DFT results

crystal, space group, system, method, density of electronic states g(E) within roughly 0.4 eV on either side of the Fermi level [states/eV per atom]
NiAg2Al5, "R3m, #160", "Au(Ag) center (next to 6 Ag and 6 Al), substituted fraction x = 1/8", OFR2, 0.427